Computed values

When Si2H6* dissociation to SiH3SiH2* + H* on O/Mo(110) with 8.0 O atoms/nm² (1.12 nm² cell) is calculated with r2SCAN+rVV10//rev-vdW-DF2 (remark: the same calculation in rev-vdW-DF2 missed its lab check on clean surfaces' barriers; the layer rearranges into a higher form than its reference, and a lower one may exist; an adsorbate has partly split; an adsorbed state may be short-lived; it may split as it lands), the Ea from the adsorbed reactant is 0.02 eV. We ran PBE0-D3(BJ)//ωB97X-D3(BJ) on gaseous ZnMe(StBu) (name: (tert-butanethiolato)(methyl)zinc) (remark: not checked against measurements) and found that its IP_vert is 8.31 eV, its adiabatic ionisation potential (AIP) is 8.15 eV, its adiabatic electron affinity is 0.05 eV and its vertical detachment energy of the anion is 0.93 eV. When the reaction MeSH → CH3S* + H* (MeSH = methanethiol) on bare Ru(0001) (1.01 nm² cell) is calculated with rev-vdW-DF2//r2SCAN+rVV10 (remark: not checked against measurements), the energy change of reaction from isolated reactants to adsorbed products is -2.89 eV. When BuOH adsorbed on amorphous SiO2 with 4.1 F per nm² (coverage 0.69 per nm², intact) is calculated with rev-vdW-DF2//r2SCAN+rVV10 (remark: not checked against measurements; one small patch, and a learned potential made the glass; the surface is metastable, as it has a lower form), the adsorption energy, defined as E(adsorbate/surface) − E(surface) − E(free adsorbate) is -0.58 eV. We ran harmonic transition-state theory on RPBE//rev-vdW-DF2 on acac ligand loss from AlH(acac)* to give AlH* and acac* on IrAl(110) with Al/Ir termination (acac: acetylacetonate) (remark: the saddle has no imaginary mode on a rigid slab; the surface itself rearranges; the barrier may be far too high, as the path may not begin at the reactant's lowest pose) and found that its log10 kb (s⁻¹ per site, unit coverages) at 300 °C is 6.0. We ran PBEsol ΔSCF on r2SCAN+rVV10 geometries on a Hf atom (in HfI3; bonded to 3 I, and to 3 O of the surface) of reacted HfI4 (split into HfI3 (on Hf and O) and I (on Hf)) on hydroxylated m-HfO2(-111) with terminal and bridging OH coverages of 2.3 and 2.3 nm⁻² (coverage 0.76 per nm²) (remark: not checked against measurements; other products may be lower; less sure for a transition metal in a compound) and found that its Hf 4f7/2 chemical shift referenced to the hafnium atom bonded to 4 I in the free HfI4 molecule is -1.48 eV. When SiMe2(NMe2)2 adsorbed on bare W(110) (coverage 0.88 per nm², intact) is calculated with r2SCAN+rVV10 (remark: at best metastable, as a reacted form is lower in r2SCAN+rVV10), the Bader charge on the adsorbate (net, positive for electron loss) is -0.10 e and the work function shift upon adsorption is -1.89 eV. We ran r²SCAN on an O atom (bonded to 2 Ga and 1 Zn; 3.70 Å from the defect) at interstitial H (charge +1; as a hydroxyl; nearest metals Zn at 2.5 Å, In at 2.5 Å, Ga at 2.5 Å, Zn at 2.6 Å and In at 2.7 Å) in amorphous In-Ga-Zn oxide (In:Ga:Zn = 1:3:2) (remark: not checked against measurements; a learned potential made the glass; without the cell's charged background, about 0.2 eV higher per unit of positive charge; with the core hole its sign may differ) and found that its O 1s binding energy shift without final-state effects, relative to the O average in the defect-free film is -0.13 eV and its initial-state contribution to the O 1s binding energy shift, referenced to the same atom with no defect present is 0.12 eV.